{"formula": "monoclinic Y6N5", "sg": "C2/m", "xc": "r²SCAN", "unscreened plasma energy of free electrons [eV]": 2.98, "least unscreened plasma energy over polarisations [eV]": 2.85, "lowest plasmon [eV]": 12.67, "sunlight absorbed by an opaque piece [%]": 69, "daylight through a 10 nm film [%]": 68, "width of hyperbolic range [eV]": 0.00}